First-principles data

When ZnY<sub>3</sub>C<sub>3</sub> in Pmma is calculated with r2SCAN+rVV10, the incompressibility is 84 GPa. We ran optB86b-vdW on BiAgSCl<sub>2</sub> in Cmcm and found that its volumetric mass density is 5.83 g/cm3 and its energy above the convex hull of competing phases is -18 meV per atom. We ran B3LYP on In<sub>7</sub>Zn<sub>8</sub>TiP<sub>8</sub>S<sub>8</sub> in R3m and found that its net magnetic moment μ is 0.00 μB per atom. When the (111) surface of Fe3Pd5 in Cmmm is calculated with r2SCAN meta-GGA, the E<sub>vac</sub> − E<sub>F</sub> is 4.44 eV. When the (201) surface plane of TlBe<sub>2</sub>Hf<sub>2</sub> in P4/mbm is calculated with r2SCAN meta-GGA, the γ<sub>surf</sub> is 1.97 J m⁻². When Zn2GeSe4 in I-42m is calculated with HSE06 hybrid DFT, the calculated smallest direct gap is 2.52 eV and the calculated E<sub>gap</sub> with SO coupling is 2.40 eV. We ran r2SCAN meta-GGA on the (10-13) surface plane of IrMn<sub>3</sub> in P6<sub>3</sub>/mmc and found that its γ<sub>surf</sub> is 1.93 J m⁻². We ran DFT (PBEsol) on CoTiSi in Pnma and found that its rigidity modulus is 109 GPa and its elastic modulus is 277 GPa. When the (0001) surface plane of SnSi<sub>4</sub>Te<sub>4</sub>Se in R3m is calculated with r2SCAN+rVV10 (remark: may be polar), the γ<sub>surf</sub> is 0.30 J m⁻². When NiGdSi<sub>2</sub> in Cmcm is calculated with r2SCAN meta-GGA, the rigidity modulus is 74 GPa and the elastic modulus is 186 GPa. When Pb<sub>3</sub>La<sub>6</sub>N<sub>2</sub> in I4/mmm is calculated with r2SCAN meta-GGA, the rigidity modulus is 28 GPa and the elastic modulus is 71 GPa. We ran r2SCAN+rVV10 on Cd<sub>4</sub>MgO<sub>5</sub> in P3m1 and found that its calculated band gap E<sub>g</sub> is 0.08 eV. When In2TeSe4 in I4/m (temperature: 300, doping: 20) is calculated with a constant relaxation time in r2SCAN with spin-orbit coupling, the CRTA Seebeck coefficient α at an n-type carrier density of 10²⁰ cm⁻³ and 300 K is -85 μV/K and the Seebeck coefficient at 300 K and a hole concentration of 10²⁰ cm⁻³ in the constant relaxation time approximation is 349 μV/K. When MnNiAg<sub>2</sub>O<sub>4</sub> in P2/m is calculated with r2SCAN+U, the volumetric mass density is 6.93 g/cm3 and the energy above the convex hull of competing phases is -52 meV per atom. When RhGa<sub>7</sub>Cu<sub>8</sub>O<sub>16</sub> in C2/m is calculated with r2SCANh, the volumetric mass density is 6.44 g/cm3 and the energy above the convex hull of competing phases is -5 meV per atom. When the (20-1) surface plane of V<sub>5</sub>Se<sub>4</sub> in C2/m is calculated with r2SCAN meta-GGA, the γ<sub>surf</sub> is 0.37 J m⁻².